Simulation summary

With DFT (PBEsol), we obtain for the band of the bend of OH bonded to Si (mixed with the Si-O stretch of OH bonded to Si; motion of the slab's own bonds; the 2nd highest in wavenumber of 3 such; one mode per cell) at the reacting site before the step Hf-O-H* + ZrCl4 → Hf-O-ZrCl3* + HCl (earlier: HfCl4 binds at O-H and loses Cl as HCl, then H2O replaces the grafted group's Cl with OH, releasing HCl (three times)) on (101)-oriented alpha-cristobalite SiO2 with 4.9 Q3 Si-OH surface sites per nm² (A_cell = 1.6 nm²) (remark: not checked against measurements; rough, from few k-points) an infrared intensity (per cell, summed over both in-plane directions) of 88 km/mol.